Calculated properties

Calculations on BiIn2SbTe6 (Pm) with rVV10 (remark: without LO-TO splitting) yield an ω_max(Γ) of 143 cm^-1.
Calculations on CaF2-type cobalt disilicide (under biaxial strain of -1% in the (001) plane) with DFT-r2SCAN yield a product of resistivity and electron mean free path in the ab plane of 9.442 10⁻¹⁶ Ω m², a ρλ product along [001] of 9.036 10⁻¹⁶ Ω m², an E_strain of 1.738 meV atom⁻¹ and an average in-plane stress (tensile positive) of -2.317 GPa.
With DFT-PBEsol, we obtain for ordered IrIn0.5Ga0.5 (P4/mmm, no. 123) an electronic density of states near the Fermi level (within about 0.2 eV) of 0.331 states/eV per atom, an average electron speed at the Fermi level of 7.253 10⁵ m/s, a modulus of rigidity (Hill average) of 79.16 GPa, a Hill-averaged Young's modulus of 211.9 GPa, a C11 of 357.1 GPa and a C12 of 120.6 GPa.
With HISS, we obtain for MgScSi2 (P4/mmm, no. 123) (constrained to the MgScGe2 lattice) (remark: doubtful) an average electron speed at the Fermi level of 7.489 10⁵ m/s.
With vdW-DF3-opt1, we obtain for TaNiSi (F-43m) a mean atomic volume of 15 A^3/atom.
Calculations on Ca3MgAs2N6 (P1, no. 1) with DFT-r2SCAN yield a CBM effective mass of 0.35 m_0.
With DD-PBE0, we obtain for NaRb2TlI6 (R-3) a calculated smallest valence-to-conduction band gap at the same k-point of 1.705 eV.
With DFT-r2SCAN, we obtain for CoPt3Al4 (R3, no. 146) a mean atomic volume of 14 A^3/atom.
Calculations on InSc3Ag2 (P4/mmm, no. 123) with DFT-HSE06 yield an enthalpy of formation of -0.4 eV per atom.
Calculations on Cu2RuBr6 (R-3) with DFT-r2SCAN yield a total magnetic moment per atom of 0.2 Bohr magnetons per atom.
With DFT-r2SCAN, we obtain for Ti2AgAl8 (P4/mmm, no. 123) a mass density of 3.852 g/cm3, an average distance from each atom to its closest neighbor of 2.721 Å, an a-axis length of 3.925 Å, a c-axis lattice parameter of 11.74 Å and a ⟨dNN⟩ (Ag site, 8-fold coordination) of 2.679 Å.
With DFT-PBEsol, we obtain for KHTe (P21/m) a static dielectric constant κ of 6.
With DFT-PBEsol, we obtain for ordered CsCl0.2I0.8 (Immm, no. 71) a θD^el of 99.22 K.
With DFT-r2SCAN, we obtain for ordered Si0.1Ge0.9 (I-4m2, no. 119) (+1.6% axial strain along [110] at fixed cross-section) a lowest optical phonon frequency at Γ (imaginary shown as negative) of 66.40 cm^-1.
Calculations on Cs2K2Mg4SbAs3 (I4mm, no. 107) (under biaxial strain of +1.5% in the (001) plane) with DFT-HSE06 yield an a-axis length of 6.705 Å, a c-axis lattice parameter of 16.82 Å, a mass density of 3.460 g/cm3, an average distance from each atom to its closest neighbor of 3.044 Å, a shortest Sb–neighbor distance in the first coordination shell of 2.905 Å and a distance from Sb to its farthest first-shell neighbor of 2.905 Å.
Calculations on Au4ZnGe2 (P4/mmm, no. 123) with DFT-PBEsol (remark: without LO-TO splitting) yield an ω_max(Γ) of 167 cm^-1.